Calculations on electron-impact dissociative attachment of GaH(OH₂) gas forming Ga(OH₂) and H⁻ with r2SCAN-D4//ωB97X-D3(BJ) (remark: not checked against measurements) yield a thermochemical threshold E_th(0 K) of 2.13 eV.
With CCSD(T)//ωB97X-D3(BJ), we obtain for the gas-phase dissociative ionization e⁻ + TeMe(NCO) → Te(NCO) + CH3⁺ + 2 e⁻ (remark: not checked against measurements) a thermochemical threshold E_th(0 K) of 12.04 eV.